DFT results

triclinic Mo8 Ta3 W1 in P1, neutral point defect V_Ta (site 1 of 3), calculated in a cell of 24 atoms by hybrid DFT (HSE06) => density of states within about 0.4 eV of the Fermi level 0.516 states/eV per atom